Calculated properties

aminated monoclinic HfO2(001), with 3.8 bridging NH2 and 3.8 bridging OH per nm², (dimethylamino)trimethylsilane adsorbed, 1.06 nm² cell
functional: ωB97M-V//r2SCAN+rVV10
remark: not checked against measurements; the slab has a lower form
molecular adsorption energy (negative if bound): -0.77 eV

bare W(110), ordered monolayer of the amine C18H39N (R-NH2 → RNH2*, R = octadecyl), 3.54 molecules per nm², 1 per cell
functional: BEEF-vdW on rev-vdW-DF2 geometries
remark: not checked against measurements
reaction energy per molecule (from the uncoated surface and the gas, negative if favourable): -1.98 eV
work function of the uncoated surface: 5.06 eV

SiOₓ (amorphous, x = 1.5, cell formula Si$_{44}$O$_{66}$), reaction Si-Si + HF → Si-F + H-Si of one molecule with one Si-Si bond, single site chosen for a low-energy TS: bond length 2.42 Å, Si under attack bound to 2 O and 2 Si, departing Si bound to 2 O and 2 Si with angles of 101°, 105° and 125° to that bond
functional: r2SCAN on r2SCAN+rVV10 geometries
remark: not checked against measurements; the glass is a bond-switching model
energy of the molecule beside the bond before it reacts (relative to the free gas and the empty glass): -0.29 eV

gas-phase negative ion formation via e⁻ + HNCO → NCO + H⁻, parent molecule: isocyanic acid
functional: B2GP-PLYP-D3(BJ)//ωB97X-D3(BJ)
remark: not checked against measurements
thermochemical threshold energy at 0 K: 4.22 eV

CH3Br adsorbed on Mo/N-terminated β-Mo2N(001)
functional: r2SCAN+rVV10//rev-vdW-DF2
remark: the same calculation in rev-vdW-DF2 missed its lab check on binding energies
harmonic free energy of adsorption at 10 Pa (200 °C): 0.16 eV
harmonic free energy of adsorption at 10 Pa (300 °C): 0.37 eV
harmonic free energy of adsorption at 10 Pa (400 °C): 0.58 eV

gaseous Ru(cod)(CO)3⁺, doublet, cation of: tricarbonyl(1,5-cyclooctadiene)ruthenium
functional: ωB97X-D3(BJ)
zero-point energy: 5.744 eV

w-GaN:La with La at 16.7% of cation sites, (0001) film, ε$_{xx}$ = ε$_{yy}$ = +2%, single SQS cell (Ga$_{40}$La$_8$N$_{48}$), single ferroelectric domain
functional: DFT (PBEsol)
remark: not checked against measurements
elastic constant C11: 227 GPa
elastic constant C12: 98 GPa
elastic constant C13: 91 GPa
elastic constant C33: 251 GPa
elastic constant C44: 67 GPa

PtAl in P2$_1$3, randomly distributed Al vacancies, 12% of Al sites, equivalent to 6.2 per 100 total lattice sites, no thermal vibrations, isotropic average
functional: LDA + Kubo-Greenwood on PBEsol geometries
remark: not checked against measurements; may be somewhat high, as the method gives the perfect crystal a resistivity too; the host has few or slow carriers, so it may be off severalfold; spin-orbit coupling, which is left out, would probably lower it
residual resistivity: 75.9 μΩ cm
residual resistivity per defect concentration: 12 μΩ cm per % of sites